{"formula": "a-Si3N4 with 4.3 NH2/nm² and 4.3 NH/nm²", "case": "reaction N-H* + Mo(MeCp)(CO)2(NO) → N-Mo(CO)2(NO)* + MeCpH (Mo(MeCp)(CO)2(NO) = dicarbonyl(methylcyclopentadienyl)(nitrosyl)molybdenum) at a full inhibitor layer of acetylacetone (enol) (bound by Hacac + NH2* → C5H7O2* + NH3; 3.4 per nm²), less one molecule per cell,, 1.16 nm² periodic slab model", "xc": "r2SCAN+rVV10", "remark": "not checked against measurements; its edge-sharing tetrahedra may be unusually reactive; one patch of a glass that a learned potential made; the separated products may be too high; the slab has a lower form", "net reaction energy with reactants and products at infinite separation [eV]": 1.97}
{"formula": "isolated Cr⁰–Ge⁰ atom pair", "case": "lowest state found, head-on (180° c.m. scattering), c.m. energies", "xc": "scalar-relativistic PBE0", "remark": "not checked against measurements", "turning-point distance for a collision energy of 1 eV [angstrom]": 1.839, "turning-point distance for a collision energy of 3 eV [angstrom]": 1.707, "turning-point distance for a collision energy of 10 eV [angstrom]": 1.495, "turning-point distance for a collision energy of 30 eV [angstrom]": 1.264, "turning-point distance for a collision energy of 100 eV [angstrom]": 1.002, "turning-point distance for a collision energy of 300 eV [angstrom]": 0.763}
{"formula": "amorphous HfO2 film surface with an areal OH density of 6.7/nm²", "case": "bis(cyclopentadienyl)ruthenium adsorbed, 1.19 nm² periodic slab model", "xc": "transition-state theory on rev-vdW-DF2//r2SCAN+rVV10", "remark": "not checked against measurements; one patch of a glass that a learned potential made", "Arrhenius Ea for molecular desorption at 250 °C [eV]": 0.77, "log10(k_des/s⁻¹) for molecular desorption at 150 °C": 7.1, "log10(k_des/s⁻¹) for molecular desorption at 250 °C": 8.9, "log10(k_des/s⁻¹) for molecular desorption at 350 °C": 10.1, "log10(k_des/s⁻¹) for molecular desorption at 450 °C": 10.9}
{"formula": "low quartz (SiO2)", "case": "(O_{i} + O_{i}) complex, charge +1, spin 1/2, about C2 symmetry, nucleus: Si with 4 O at 1.60 to 1.62 Å, 3.59 Å from the atom with the most spin, mean of 2 alike", "xc": "DFT-HSE06", "Voronoi spin population of the atom [electrons]": 0.000}
{"formula": "GaP", "case": "Ru_{Ga}, total magnetization (μB): 0 for q = +1, 1 for q = 0", "xc": "DFT-HSE06", "remark": "such values missed their lab check", "Franck–Condon relaxation energy in charge state +1 after a vertical transition from charge state 0 [eV]": 0.20, "S (q = +1, from the q = 0 geometry)": 10, "accepting-mode phonon energy ħΩ for charge state +1, along the +1/0 configuration coordinate [meV]": 18, "Franck–Condon relaxation energy in charge state 0 after a vertical transition from charge state +1 [eV]": 0.21, "S (q = 0, from the q = +1 geometry)": 10, "accepting-mode phonon energy ħΩ for charge state 0, along the +1/0 configuration coordinate [meV]": 19}
{"formula": "pristine Ru(0001) after an uptake of 1.3 H atoms nm⁻²", "case": "recoil ejection of H from the surface, outermost surface H, 3-fold coordinated to Ru, one run after a 3.067 eV kick straight out along the normal, lateral cell area 0.76 nm², 0 K", "xc": "r2SCAN molecular dynamics", "surface-normal KE of H (t = 2.29 fs) [eV]": 2.52, "surface-normal KE of H (t = 5 fs) [eV]": 1.49, "surface-normal KE of H (t = 8.83 fs) [eV]": 0.62, "surface-normal KE of H (t = 13.66 fs) [eV]": 0.30, "surface-normal KE of H (t = 22.12 fs) [eV]": 0.14}
{"formula": "amorphous Ga2O3", "case": "O atom (bonded to 3 Ga; 3.22 Å from the defect) at an O vacancy holding one H (charge -1; as H on metal; the missing O was bonded to 3 Ga; nearest metals Ga at 1.6 Å, Ga at 1.6 Å, Ga at 2.1 Å, Ga at 3.3 Å and Ga at 3.4 Å)", "xc": "DFT-r2SCAN", "remark": "not checked against measurements; a learned potential made the glass; metals trap two of the electrons, and in HSE06 such forms are almost never as stable as charge +1; without the cell's charged background, about 0.2 eV higher per unit of positive charge; with the core hole its sign may differ", "initial-state chemical shift of the O 1s binding energy from its mean in the defect-free film [eV]": -0.14, "O 1s binding energy shift in the initial-state approximation, relative to the same atom without the defect [eV]": -0.40}
{"formula": "dicobalt hexacarbonyl tert-butylacetylene adsorbed on a free monolayer of MoS2", "case": "coverage 0.72 per nm², intact", "xc": "ωB97M-V//r2SCAN+rVV10", "remark": "not checked against measurements", "adsorption energy (negative if bound) [eV]": -0.93}
{"formula": "splitting of the free WBr⁺ molecular ion into a singly charged tungsten cation and a neutral bromine atom", "xc": "ωB97M-V//ωB97X-D3(BJ)", "remark": "not checked against measurements; includes a large, rough spin-orbit shift", "fragmentation energy at 0 K [eV]": 3.35}
{"formula": "a-Al2O3 with Pt(111) top and bottom electrodes", "case": "Al atom (bonded to 4 O at 1.75 to 1.81 Å; 5.4 Å into the amorphous Al2O3 from the electrode's outer plane) in a stack", "xc": "r2SCAN ΔSCF", "remark": "atoms' shifts narrowly missed their lab check; one small model of the interface; the oxide's binding energies are probably too high", "EB(Al 2p) relative to EF, calibrated to one measured peak [eV]": 74.42}
{"formula": "gas-phase addition reaction of WOCl4 with CH3OH giving W(CH3O)(OH)Cl4", "xc": "transition-state theory with Eckart tunneling on ωB97M-V//ωB97X-D3(BJ) (ωB97X-V for some structures)", "remark": "not checked against measurements; may be far slower at low pressure", "log10(k∞/k_coll) at 100 °C": -14.3, "log10(k∞/k_coll) at 200 °C": -12.5, "log10(k∞/k_coll) at 300 °C": -11.2, "log10(k∞/k_coll) at 400 °C": -10.3}
{"formula": "Mo(110) (clean surface)", "case": "HfCl4 adsorbed on a full inhibitor layer of butanethiol (bound by BuSH → C4H9S* + ½ H2; 5.9 per nm²), 1.54 nm² periodic slab model", "xc": "rev-vdW-DF2//r2SCAN+rVV10", "remark": "not checked against measurements", "energy of molecular adsorption, with negative values meaning bound [eV]": -0.29}
{"formula": "decomposition of adsorbed SiBrN(CH3)2 to adsorbed SiN(CH3)2 and adsorbed Br on silicon-terminated TiSi(210) (indexed with b < c < a)", "xc": "rev-vdW-DF2", "remark": "not checked against measurements", "reaction energy relative to isolated adsorbed species, without coadsorbate interactions [eV]": -0.03}
{"formula": "a-SiOCN containing 11 at.% H (Si40O40N18C10H14 cell)", "case": "reaction Si-C + NH3 → Si-NH2 + H-C of one molecule with one Si-C bond, at one 1.98 Å bond picked for a low transition state and for a low product, with the attacked Si bonded to 2 O, 1 N and 1 C, and the leaving C to 2 H and 2 Si at angles of 97°, 109° and 140° to the bond", "xc": "transition-state theory on r2SCAN+rVV10", "remark": "not checked against measurements; the glass is a bond-switching model; other bonds change too; includes the molecule's move from another atom, where it may react more easily; rough, as the saddle's unstable mode wasn't resolved; no tunnelling or back reaction", "decadic logarithm of the kinetic prefactor in s⁻¹ with the zero-point vibrational term at 25 °C": 13.7, "decadic logarithm of the rate coefficient in s⁻¹ for a molecule in the site neighbouring the bond at 400 °C": 8.8, "decadic logarithm of the kinetic prefactor in s⁻¹ with the zero-point vibrational term at 400 °C": 13.3, "decadic logarithm of the rate coefficient in s⁻¹ for a molecule in the site neighbouring the bond at 900 °C": 10.6, "decadic logarithm of the kinetic prefactor in s⁻¹ with the zero-point vibrational term at 900 °C": 13.2}
{"formula": "reaction 1/2 [RhCl3]2(g) + 3/4 Si2H6(g) → Rh(s) + 3/2 SiCl2(g) + 9/4 H2(g)", "xc": "rev-vdW-DF2", "remark": "this method missed its lab check, putting depositions too far uphill", "reaction energy without zero-point or thermal corrections [eV]": -2.08, "ΔrG at 200 °C, pi = 1 bar for every gas [eV]": -3.68, "ΔrG at 300 °C, pi = 1 bar for every gas [eV]": -3.98, "ΔrG at 400 °C, pi = 1 bar for every gas [eV]": -4.27}
{"formula": "W(110) (clean surface)", "case": "diethyl disulfide adsorbed, 1.13 nm² periodic slab model", "xc": "rev-vdW-DF2//r2SCAN+rVV10", "remark": "this method missed its lab check on desorption; a lower, reacted state exists", "energy of molecular adsorption, with negative values meaning bound [eV]": -2.17}
{"formula": "isolated Na⁰–Ti⁰ atom pair", "case": "lowest state found, referenced to the free atoms", "xc": "scalar-relativistic Hartree-Fock", "remark": "not checked against measurements", "interaction energy at a separation of 1.5 Å [eV]": 9.486, "interaction energy at a separation of 1.6 Å [eV]": 6.955, "interaction energy at a separation of 1.8 Å [eV]": 4.153, "interaction energy at a separation of 2 Å [eV]": 2.770, "interaction energy at a separation of 2.2 Å [eV]": 1.974, "interaction energy at a separation of 2.4 Å [eV]": 1.422}
{"formula": "amorphous Al2O3 with 7.2 OH per nm²", "case": "reaction O-H* + Mo(PhEt)2 → O-Mo(PhEt)(PhEt·H)* (Mo(PhEt)2 = bis(ethylbenzene)molybdenum) at a full inhibitor layer of ethanol (bound by EtOH + OH* → C2H5O* + H2O; 5.4 per nm²), 1.11 nm² cell, gas at 10 Pa", "xc": "transition-state theory on rev-vdW-DF2//r2SCAN+rVV10", "remark": "not checked against measurements; a spectator ligand has slipped on or left its metal; crowded by its periodic images; from a constrained structure, not a true saddle; one patch of a glass that a learned potential made; the slab has a lower form; with estimated vibrations", "base-10 logarithm of the unimolecular rate constant from the adsorbed state in s⁻¹ at 250 °C": -21.6}
{"formula": "Cu(111) (clean surface)", "case": "reaction HfCp(NMe2)3 → Hf(C5H5)(NMe2)2* + NMe2* (HfCp(NMe2)3 = (cyclopentadienyl)tris(dimethylamido)hafnium) at a full inhibitor layer of 2,2,6,6-tetramethyl-3,5-heptanedione (enol) (bound by Hthd → C11H19O2* + ½ H2; 1.3 per nm²), at a gas pressure of 10 Pa, in a 1.48 nm² simulation cell", "xc": "transition-state theory on r2SCAN+rVV10", "remark": "not checked against measurements; an unconfirmed saddle; the inhibitors move aside, over an unknown barrier; the product can fall back, so it assumes a further step that takes 1 s; with estimated vibrations", "log10(net TOF / s⁻¹) at 150 °C, without competing reactions": -27.7, "log10(net TOF / s⁻¹) at 250 °C, without competing reactions": -25.7, "log10(net TOF / s⁻¹) at 350 °C, without competing reactions": -24.3}
{"formula": "Ta(NH2)F5(ads) on nitrogen-terminated ε-TaN(10-11)", "xc": "optB88-vdW//rev-vdW-DF2", "remark": "the same calculation in rev-vdW-DF2 missed its lab check; a bond is so stretched that an adsorbate may be little more than its pieces; some starts fell apart, so it may be short-lived", "formation energy taking Ta(s), HF(g), NH3(g) and H2(g) as the reference states [eV]": -10.00}
{"formula": "ZnInGaO4", "sg": "#160", "case": "As_{Zn}, ordered cell, q = +3, no phonon-electron scattering, n_def = 1e20 cm⁻³, isotropic average", "xc": "PBEsol (partly with r2SCAN force constants) + T-matrix and Boltzmann transport", "remark": "the same calculation in r2SCAN missed its lab check on dopants that give free carriers; the real, disordered material conducts heat much less well", "lattice thermal conductivity at 300 K with defect scattering from the mass difference only [W/mK]": 23.1}
{"formula": "Si", "case": "Hf_{i}, charge +1, spin 3/2, about Td symmetry, nucleus: Si with 4 Si at 2.34 to 2.36 Å, 4.54 Å from the atom with the most spin, mean of 12 alike", "xc": "PBEsol on HSE06 geometries", "remark": "the isotropic part lacks core polarization", "isotropic hyperfine constant a(²⁹Si) [MHz]": -7.00, "²⁹Si dipolar hyperfine coupling T (A∥ = a_iso + 2T) [MHz]": -0.10}
{"formula": "manganese-doped ZrO2, monoclinic P21/c polymorph, 6.25% cation-site substitution, 3.12% of O sites vacant as compensation", "case": "fully relaxed, single Zr30Mn2O62 SQS", "xc": "r2SCAN+rVV10", "cell angle beta [deg]": 99.4, "V per cation [Å^3]": 35.05, "net spin magnetization per simulation cell (FM initial moments) [μB]": 10}
{"formula": "process OsCl3(g) + e⁻ → OsCl2(g) + Cl⁺(g) + 2e⁻", "xc": "CCSD(T)//ωB97X-D3(BJ)", "remark": "not checked against measurements", "thermodynamic threshold (T = 0 K) [eV]": 15.88}